DFT results

r2SCAN+rVV10 run on dilithium polonide (Li2Po) (space group Fm-3m, cubic) finished: volume = 24.8 Å³ per atom
DFT-r2SCAN run on Ag3BS3 (space group R3c) finished: calculated least direct gap = 0.99 eV